Simulation summary

CsPbCO3F (space group P-6m2), +1.5% biaxial strain in the (0001) plane, other dimensions held / HSE06 / calculated minimum direct band gap: 5.120 eV / strain energy: 2.669 meV/atom / mean in-plane stress (negative in compression): 1.496 GPa
hexagonal BaCaS₂ (space group P6₃/mmc, No. 194) / mBJ / calculated minimum direct band gap: 3.764 eV
GaAlB2P4 (space group Amm2) / Hartree-Fock+SOC / calculated minimum direct band gap: 7.261 eV
monoclinic TaInSeCl₄ (space group C2, No. 5) / DD-r2SCANH / calculated minimum direct band gap: 3.255 eV
cubic Na₃BiS₄ (space group I4̄3m, No. 217), in the Na₃SbS₄ lattice / M05-2X / calculated minimum direct band gap: 4.442 eV
tetragonal MgHgTe₂ (space group P4̄m2, No. 115), (001) in-plane biaxial strain of -0.5% / mBJ / calculated minimum direct band gap: 1.343 eV
rhombohedral In₃Al₂P₃Sb₂ (space group R3m, No. 160) / HISS / calculated minimum direct band gap: 0.558 eV / hole effective mass (harmonic mean over directions): 0.210 m_e
rhombohedral Cd₂Zn₅O₇ (space group R3m, No. 160) / PBEsol0+SOC / calculated minimum direct band gap: 1.644 eV
trigonal Pb₂HgSSe₂ (space group P3m1, No. 156) / HISS+SOC / calculated minimum direct band gap: 1.232 eV / hole effective mass (harmonic mean over directions): 0.262 m_e
Ge2C (space group I-4m2) / HSE06 (remark: doubtful) / calculated minimum direct band gap: 0.388 eV
Cs3SO4Cl (space group P-43m) / MS2 / calculated minimum direct band gap: 4.301 eV
trigonal CaCd₂Sb₂ (space group P3̄m1, No. 164), under 2 GPa / GLLB-SC / calculated minimum direct band gap: 0.582 eV
Bi3SbS4Br4 (space group P1), +2.4% biaxial strain in the (100) plane / B1WC / calculated minimum direct band gap: 2.532 eV
monoclinic gallium antimonate (GaSbO₄) (space group C2/m, No. 12), in the ScSbO₄ lattice / HSE06 / calculated minimum direct band gap: 2.385 eV
tetragonal CaCu₂SiS₄ (space group I4̄2m, No. 121) / evGW0@r2SCAN (remark: doubtful: the k-mesh, or the interpolation on it, may be too coarse) / calculated minimum direct band gap: 2.913 eV
CaMg3Bi2N6 (space group P1) / HSE06 / calculated minimum direct band gap: 1.642 eV
Ba2ScBiO6 (space group R-3), -1% biaxial strain in the (0001) plane / mBEEF / calculated minimum direct band gap: 2.311 eV
tetragonal YGaN₂ (space group P4̄m2, No. 115) / GW (G0W0 from PBEsol) / calculated minimum direct band gap: 2.549 eV
MgInBr2Cl (space group P4/mmm), +1% uniaxial strain along [110] / r2SCAN / calculated minimum direct band gap: 3.110 eV
cubic perovskite CsYbCl₃ (space group Pm3̄m, No. 221), +2.4% axial strain in the [110] direction / r2SCANh / calculated minimum direct band gap: 2.219 eV
KRb3Sr4Bi4 (space group I4mm), +3.6% biaxial strain in the (001) plane, other dimensions held / r2SCAN / calculated minimum direct band gap: 1.081 eV
orthorhombic GeSi₇ (space group Amm2, No. 38) / GFN1-xTB (tight binding) / calculated minimum direct band gap: 0.417 eV
zircon-type hafnium(IV) silicate / HSE06 / calculated minimum direct band gap: 7.648 eV
trigonal BTeF (space group P3m1, No. 156) / HSE06+D3(BJ) / calculated minimum direct band gap: 3.487 eV
tetragonal LiCuSc₂Se₄ (space group I4̄2m, No. 121) / HSE06 / calculated minimum direct band gap: 2.659 eV
orthorhombic Tl₂ICl (space group Amm2, No. 38), (001) in-plane biaxial strain of +1% / HSE06 / calculated minimum direct band gap: 2.372 eV
rhombohedral Cd₅SSe₃Te (space group R3m, No. 160), -1.2% axial strain in the [112̄0] direction / HSE06 / calculated minimum direct band gap: 0.737 eV / strain energy: 0.630 meV/atom / uniaxial tensile stress (negative in compression): -0.573 GPa
SrSe3 (space group Pc) / HSE06 / calculated minimum direct band gap: 1.460 eV / hole effective mass (harmonic mean over directions): 0.561 m_e
ZrHf2S2Se4 (space group C2) / HSE06 / calculated minimum direct band gap: 1.967 eV
In2Se5S (space group P1) / rVV10 / calculated minimum direct band gap: 0.392 eV
monoclinic Au₂ZnSnSe₃S (space group Cm, No. 8) / r2SCAN0 / calculated minimum direct band gap: 1.383 eV
BeZn3Te4 (space group I-42m), +2% biaxial strain in the (001) plane, other dimensions held / OFR2 / calculated minimum direct band gap: 1.837 eV